Calculated properties

Mg7HgTa4O18 in P3, no. 143 was studied in HSE, where its theoretical min. direct gap equals 4.86 eV.

Within r²SCAN, NbMnSi in P-62m, no. 189 is found to have a largest local moment of 2.82 μ_B, a μ0M of 0.00 T, an abs((N_↑ − N_↓)/(N_↑ + N_↓)) at EF of 0.0 % and an energetic preference for ferromagnetism over the lowest-lying alternative ordering of -80 meV per magnetic atom.

Within r²SCAN, RbTlBi2S4 in P2/m is found to have an atomic volume of 28.1 Å3/atom.

Co2CuGe in I4/mmm was studied in r²SCAN, where its density equals 9.28 g/cm3, its formation energy with respect to competing phases equals 113 meV atom⁻¹, its energy of cohesion equals 4.25 eV/atom and its density of states at the Fermi level equals 0.67 per eV per atom.

Within r2SCAN+rVV10, Li4S in I41/amd, no. 141 is found to have an atomic volume of 18.2 Å3/atom.

Within r²SCAN, NaSrP in Pnma, no. 62 is found to have an electronic dielectric permittivity εel (r2SCAN meta-GGA) of 6.71.

Within r²SCAN, LaInO2 in R-3m, no. 166 is found to have a density of 6.17 g/cm3 and a formation energy with respect to competing phases of 352 meV atom⁻¹.

Na2AgBiBr6 in R3, no. 146 was studied in r²SCAN, where its electronic dielectric constant equals 4.21.